Computed values

Within DFT (r2SCAN), the (K_Sn + Hᵢ) complex in alpha-tin monoxide [P4/nmm, no. 129] (charge 0, atom: K with 4 O at 2.60 to 2.79 Å, part of the defect) is found to have a Bader charge of K (ground state) of 0.81 e.

Within DFT (r2SCAN), a potassium substitutional on titanium in titanium diboride [P6/mmm] is found to have a Bader charge of K of 0.46 e, a magnetic moment of K of 0 μB, a relaxation volume of 11.2 Å³, a shortest K-B distance of 2.46 Å and a shortest K-Ti distance of 3.03 Å.

Vacancy-mediated migration of K in Re (rhenium) [P6₃/mmc, no. 194] (occupying the Re lattice site, associated with a missing Re atom) was studied in DFT (r2SCAN), where its Bader charge of K (in the lowest state) equals 0.53 e, its magnetic moment of K (in the lowest state) equals 0 μB, its relaxation volume (in the lowest state) equals 4.7 Å³ and its shortest K-Re distance (in the lowest state) equals 2.62 Å.

Within DFT (r2SCAN), K migration by the vacancy mechanism in Ag [Fm-3m] (on Ag's site, paired with a vacancy of Ag) is found to have a Bader charge of K (in the lowest state) of 0.69 e, a magnetic moment of K (in the lowest state) of 0 μB, a relaxation volume (in the lowest state) of 10.2 Å³ and a shortest K-Ag distance (in the lowest state) of 2.90 Å.